Simulation summary

C10H16N4O9Pb (P-1, No. 2) by r2SCAN+rVV10 → lead 6p occupation number per atom 0.9, centroid of the occupied Pb 6p PDOS (E_VBM = 0) -3.33 eV, carbon 2p occupation number per atom 2.4, centroid of the occupied C 2p PDOS (E_VBM = 0) -5.54 eV, oxygen 2p occupation number per atom 4.9, centroid of the occupied O 2p PDOS (E_VBM = 0) -3.68 eV
Y2TiIr4P3 (P-4m2) by r2SCAN → yttrium 4d occupation number per atom 2.2, EF-referenced center of mass of the occupied Y 4d partial DOS -3.16 eV, titanium 3d occupation number per atom 2.9, EF-referenced center of mass of the occupied Ti 3d partial DOS -2.54 eV, iridium 5d occupation number per atom 7.9, EF-referenced center of mass of the occupied Ir 5d partial DOS -3.65 eV
MgFe4(PO4)4 (P-1) by r2SCAN+U → iron 3d occupation number per atom 5.9, centroid of the occupied Fe 3d PDOS (E_VBM = 0) -5.33 eV, phosphorus 3p occupation number per atom 1.0, centroid of the occupied P 3p PDOS (E_VBM = 0) -7.09 eV, oxygen 2p occupation number per atom 5.1, centroid of the occupied O 2p PDOS (E_VBM = 0) -4.94 eV
HfZrPd2 (Pmc21) by r2SCAN → hafnium 5d occupation number per atom 2.9, EF-referenced center of mass of the occupied Hf 5d partial DOS -2.49 eV, zirconium 4d occupation number per atom 2.9, EF-referenced center of mass of the occupied Zr 4d partial DOS -2.39 eV, palladium 4d occupation number per atom 9.1, EF-referenced center of mass of the occupied Pd 4d partial DOS -4.14 eV
AgZn2MnS4 (I-42m) by r2SCAN → sulfur 3p occupation number per atom 5.1, EF-referenced center of mass of the occupied S 3p partial DOS -3.09 eV
Ag3Cd4 (Immm, No. 71) by r2SCAN → silver 4d occupation number per atom 9.9, EF-referenced center of mass of the occupied Ag 4d partial DOS -5.22 eV, cadmium 4d occupation number per atom 10, EF-referenced center of mass of the occupied Cd 4d partial DOS -9.51 eV
La4AuAl (P2_1/m, No. 11) by r2SCAN → lanthanum 5d occupation number per atom 2.3, EF-referenced center of mass of the occupied La 5d partial DOS -1.38 eV, lanthanum 4f occupation number per atom 0.1, EF-referenced center of mass of the occupied La 4f partial DOS -1.13 eV, gold 5d occupation number per atom 9.5, EF-referenced center of mass of the occupied Au 5d partial DOS -4.86 eV
Sc6MgIr5 (Immm, No. 71) by r2SCAN → scandium 3d occupation number per atom 1.9, EF-referenced center of mass of the occupied Sc 3d partial DOS -2.56 eV, iridium 5d occupation number per atom 8.1, EF-referenced center of mass of the occupied Ir 5d partial DOS -2.91 eV
K3Ir(CN)6 (Pbcn, No. 60) by r2SCAN → potassium 3p occupation number per atom 6.0, centroid of the occupied K 3p PDOS (E_VBM = 0) -11.12 eV, iridium 5d occupation number per atom 7.5, centroid of the occupied Ir 5d PDOS (E_VBM = 0) -2.70 eV, carbon 2p occupation number per atom 2.5, centroid of the occupied C 2p PDOS (E_VBM = 0) -2.84 eV
InSb4Te7 (P-3m1) by r2SCAN+rVV10 → indium 5s occupation number per atom 1.4, EF-referenced center of mass of the occupied In 5s partial DOS -4.79 eV, indium 5p occupation number per atom 1.6, antimony 5s occupation number per atom 1.9, EF-referenced center of mass of the occupied Sb 5s partial DOS -9.17 eV, antimony 5p occupation number per atom 2.8
CeNiIn4 (Cmcm, No. 63) by r2SCAN → indium 5s occupation number per atom 1.1, EF-referenced center of mass of the occupied In 5s partial DOS -5.67 eV, indium 5p occupation number per atom 2.0, EF-referenced center of mass of the occupied In 5p partial DOS -3.12 eV
C10H8BrN3O2 (P-1, No. 2) by r2SCAN+rVV10 → carbon 2p occupation number per atom 2.8, centroid of the occupied C 2p PDOS (E_VBM = 0) -4.75 eV, hydrogen 1s occupation number per atom 0.7, centroid of the occupied H 1s PDOS (E_VBM = 0) -5.40 eV, oxygen 2p occupation number per atom 4.4, centroid of the occupied O 2p PDOS (E_VBM = 0) -3.32 eV
Sr2GaMoO6 (P2_1/c, No. 14) by r2SCAN+U → gallium 4s occupation number per atom 0.5, centroid of the occupied Ga 4s PDOS (E_VBM = 0) -7.88 eV, gallium 4p occupation number per atom 0.7, centroid of the occupied Ga 4p PDOS (E_VBM = 0) -5.57 eV, molybdenum 4d occupation number per atom 3.5, centroid of the occupied Mo 4d PDOS (E_VBM = 0) -5.11 eV
Lu2Pd2O7 (Fd-3m, No. 227) by r2SCAN → oxygen 2p occupation number per atom 4.9, centroid of the occupied O 2p PDOS (E_VBM = 0) -2.82 eV
YPt8Sb2 (C2/m, No. 12) by r2SCAN → yttrium 4d occupation number per atom 1.9, EF-referenced center of mass of the occupied Y 4d partial DOS -3.22 eV, platinum 5d occupation number per atom 9.0, EF-referenced center of mass of the occupied Pt 5d partial DOS -3.42 eV, antimony 5s occupation number per atom 1.5, EF-referenced center of mass of the occupied Sb 5s partial DOS -10.78 eV
Na2Ag3OsO6 (C2/m, No. 12) by r2SCAN → silver 4d occupation number per atom 9.7, centroid of the occupied Ag 4d PDOS (E_VBM = 0) -3.61 eV, osmium 5d occupation number per atom 4.8, centroid of the occupied Os 5d PDOS (E_VBM = 0) -6.09 eV, oxygen 2p occupation number per atom 4.9, centroid of the occupied O 2p PDOS (E_VBM = 0) -3.64 eV